1. bare Ru(0001), reaction [C3H4F3S]* + Hf(NMe2)4 → NMe2* + [C3H4F3S]Hf(NMe2)3 (Hf(NMe2)4 = tetrakis(dimethylamido)hafnium) at a full inhibitor layer of CF3C2H4SH (bound by CF3C2H4SH → C3H4SF3* + ½ H2; 5.7 per nm²), 1.57 nm² cell, gas at 10 Pa: transition-state theory on rev-vdW-DF2//r2SCAN+rVV10 (remark: not checked against measurements; a surface atom is drawn up, over an unknown barrier; an inhibitor lifts off the surface, over an unknown barrier; from a constrained structure, not a true saddle; the final products' energy is unknown; with estimated vibrations) log10 of the net rate per site in s⁻¹, ignoring competing reactions (150 °C) -99.7, log10 of the net rate per site in s⁻¹, ignoring competing reactions (250 °C) -81.9, log10 of the net rate per site in s⁻¹, ignoring competing reactions (350 °C) -69.8
2. amorphous HfO2 surface with an OH density of 6.7 nm⁻², reaction HfCl4 → HfCl3* + Cl* at a full inhibitor layer of CF3C2H4SH (bound by CF3C2H4SH + OH* → C3H4SF3* + H2O; 3.3 per nm²), surface cell area 1.19 nm², p = 10 Pa: transition-state theory on r2SCAN+rVV10 (remark: not checked against measurements; from a constrained structure, not a true saddle; one patch of a glass that a learned potential made; the top may be a constrained point on the way into the layer; with estimated vibrations) log10 of the prefactor of the reaction from the adsorbed state in s⁻¹ (250 °C) 12.7, log10 of the rate constant of the reaction from the adsorbed state in s⁻¹ (250 °C) 5.8
3. a-SiO2 in the dried state (surface concentration of free OH: 1.4/nm²) with Si sites that are strained and exposed, reaction C6H6N* + H2 → aniline + H* at a full inhibitor layer of aniline (bound by aniline → C6H6N* + H*; 1.4 per nm²), 1.45 nm² periodic slab model: optB88-vdW//r2SCAN+rVV10 (remark: r2SCAN+rVV10 missed its lab check on layers' densities and losses; a higher saddle may lie on the way; a lower path may exist; one patch of a glass that a learned potential made; the slab has a lower form) activation barrier (from the adsorbed state) 2.40 eV, transition-state energy (relative to the separated reactants) 2.30 eV
4. bare W(110), reaction Hf(NMe2)4 → C8H23HfN4* + H* (by C-H scission; Hf(NMe2)4 = tetrakis(dimethylamido)hafnium) at a full inhibitor layer of (dimethylamino)dimethyl(octyl)silane (bound by SiMe2(nOct)(NMe2) → SiC11H26N* + CH3*; 1.3 per nm²), 1.48 nm² cell, gas at 10 Pa: transition-state theory on r2SCAN+rVV10 (remark: not checked against measurements; with estimated vibrations) Arrhenius activation energy of the reaction from the adsorbed state (250 °C) 0.80 eV, log10 of the prefactor of the reaction from the adsorbed state in s⁻¹ (250 °C) 8.5, log10 of the rate constant of the reaction from the adsorbed state in s⁻¹ (250 °C) 0.8, log10 of the reverse rate constant in s⁻¹ (250 °C) 4.3, log10 of the reaction probability per collision (250 °C) -12.1